NiVGe in Pnma, No. 62 by WC -> density of states within about 0.4 eV of the Fermi level 0.813 states/eV per atom